At the ωB97M-V//ωB97X-D3(BJ) level, the gas-phase dissociative ionization e⁻ + MoCl3(NH2) → MoCl3⁺ + NH2 + 2 e⁻ (remark: not checked against measurements) shows a 0 K thermochemical threshold energy of 12.12 eV.
At the B2GP-PLYP-D3(BJ)//ωB97X-D3(BJ) level, the gas-phase dissociative ionization e⁻ + HfF3Cl → HfF3 + Cl⁺ + 2 e⁻ (remark: not checked against measurements) shows a 0 K thermochemical threshold energy of 18.19 eV.
According to B2GP-PLYP-D3(BJ)//ωB97X-D3(BJ), the HfO⁻ + O dissociation channel of electron attachment to an isolated HfO2 molecule (remark: not checked against measurements) has a 0 K thermochemical threshold energy of 4.97 eV.
According to r²SCAN-D4//ωB97X-D3(BJ), the gas-phase ion-pair formation e⁻ + SnH3(NMe2) → SnH3⁻ + NMe2⁺ + e⁻ (remark: not checked against measurements; a ground state's spin is unsure; the ion is taken intact, though it has a lower isomer) has a 0 K thermochemical threshold energy of 9.02 eV.
According to r²SCAN-D4//ωB97X-D3(BJ), the gas-phase dissociative electron attachment e⁻ + AcOnBu → CH3CH2CH2CH2O⁻ + CH3CO (parent molecule: butyl acetate) (remark: not checked against measurements) has a 0 K thermochemical threshold energy of 2.39 eV.
At the B2GP-PLYP-D3(BJ)//ωB97X-D3(BJ) level, the gas-phase dissociative ionization e⁻ + SiMe3(dmp) → SiMe3⁺ + dmp + 2 e⁻ (dmp: 3-dimethylaminopropyl) (remark: not checked against measurements) shows a 0 K thermochemical threshold energy of 9.92 eV.
At the PBE0-D3(BJ)//ωB97X-D3(BJ) level, the gas-phase dissociative electron attachment e⁻ + SnCl3(StBu) → SnCl2(StBu) + Cl⁻ (remark: not checked against measurements) shows a 0 K thermochemical threshold energy of 0.01 eV.
At the ωB97M-V//ωB97X-D3(BJ) level, e + CF2CFCF2 → CF2 + C2F3+ + 2e (dissociative ionization, gas phase) (parent molecule: pentafluoroallyl radical) (remark: not checked against measurements; a ground state's spin is unsure) shows a 0 K thermochemical threshold energy of 13.14 eV.
At the PBE0-D3(BJ)//ωB97X-D3(BJ) level, the process RuOBr4(g) + e⁻ → RuBr4(g) + O⁺(g) + 2e⁻ (remark: not checked against measurements) shows a 0 K thermochemical threshold energy of 16.98 eV.
At the B2GP-PLYP-D3(BJ)//ωB97X-D3(BJ) level, the gas-phase dissociative electron attachment e⁻ + Si(O)MeF → SiOF⁻ + CH3 (remark: not checked against measurements) shows a 0 K thermochemical threshold energy of 0.85 eV.
According to B2GP-PLYP-D3(BJ)//ωB97X-D3(BJ), the gas-phase dissociative electron attachment e⁻ + Hacac → acac + H⁻ (parent molecule: acetylacetone (enol), acac: the neutral radical of the acetylacetonato ligand) (remark: not checked against measurements) has a 0 K thermochemical threshold energy of 3.55 eV.
According to PBE0-D3(BJ)//ωB97X-D3(BJ), the gas-phase ion-pair formation e⁻ + BH2(OiPr) → BH(OiPr)⁺ + H⁻ + e⁻ (remark: not checked against measurements) has a 0 K thermochemical threshold energy of 9.77 eV.